Simulation summary

Crystal, System, Theory, Remark, log10 of the rate constant of the forward reaction in s⁻¹ at 200 °C, log10 of the rate constant of the forward reaction in s⁻¹ at 300 °C, log10 of the rate constant of the forward reaction in s⁻¹ at 400 °C, "Base-10 logarithm of the reaction probability per incident gas molecule at 300 °C, if not blocked by the layer"
reaction Rh(EtCp)(chd)* → Rh(chd)* + (EtCp)* on Rh(211) precovered with 7.9 NH per nm², "1.78 nm² cell, chd: 1,3-cyclohexadiene", harmonic transition-state theory on optB88-vdW//rev-vdW-DF2, "the same calculation in rev-vdW-DF2 missed its lab check on clean surfaces' barriers; only an estimate, as no saddle converged; may be too fast, as any rise to the separated fragments isn't counted", -4.1, -1.3, 0.6, -9.0